First-principles data

SevenNet-l3i5 (machine-learned potential) predicts that the point defect Ag_Ni (site 2 of 3) in PtNi3Si4 (Pm, monoclinic) (1 in every 12 substituted) has a substitution energy of 2.41 eV.
PBEsol gives the point defect Ge_Si (14-fold site) in TaTiSi4 (F222, orthorhombic) (1 in every 24 substituted) a density of states within about 0.4 eV of the Fermi level of 0.278 states/eV per atom.
PBE predicts that the point defect V_C^{0} in PbGeCSi (R3m, rhombohedral) (28-atom host supercell) has a density of states within about 0.4 eV of the Fermi level of 0.220 states/eV per atom.
AM05 predicts that InGa5As6 (P3m1, trigonal) has a calculated gap between filled and empty levels of 0.033 eV.
LDA gives the point defect Ge_Al (4-fold site) in Al4CuPt (R-3m, rhombohedral) (1 in every 16 substituted) a substitution energy of 0.55 eV.
PBE gives the (010) surface plane of NbHfC2 (Pmmn, orthorhombic) (9.1 Å thick film) a mean distance to the nearest neighbour of 2.197 Å, a distance between the film's outermost nuclei of 6.910 Å and a shortest distance between two atoms of 2.074 Å.
r²SCAN gives the (100) surface plane of NiCoHfSi2 (P4/nmm, tetragonal) (7.4 Å thick film) a work function of 4.64 eV.
PBE gives Co2FeWP2 (Pmn21, orthorhombic) a density of states within about 0.4 eV of the Fermi level of 0.723 states/eV per atom, a spin polarisation near the Fermi level of -9.29 % and a largest spin moment on one atom of 1.947 μB.
vdW-DF-cx predicts that the (11-20) surface plane of CrLiSSe (R3m, rhombohedral) (3.6 Å thick film) has a net moment of 0.75 μB per atom.
PET-MAD-S 1.6 (machine-learned potential) gives GeSi3 (C2/m) an energy of formation of 0.00 eV per atom.
PBEsol gives the point defect Al_Ca^{0} in C15 Al2Ca (Fd-3m, cubic) (24-atom cell, Al-rich growth conditions) a defect formation energy of 0.64 eV.
PBEsol predicts that a (10-10)-oriented film of lithium chloride (~14 Å thick, outermost Cl replaced by Br) has a calculated band gap of 4.72 eV.